Calculated properties

[HSE06 ΔSCF on r²SCAN+rVV10 geometries] a-HfO2 (6.7 OH/nm²), surface Hf atom (bonded to 6 O, and to O of the adsorbate; 3.0 Å below the adsorbate-free surface's top heavy atom) beside intact adsorbed BuOH, adsorbed at a surface density of 0.84 × 10¹⁴ per cm² (remark: its lab check passed, but had no case like this; one small patch, and a learned potential made the glass; less sure for a transition metal in a compound): Hf 4f7/2 binding energy shift relative to the substrate peak = 0.46 eV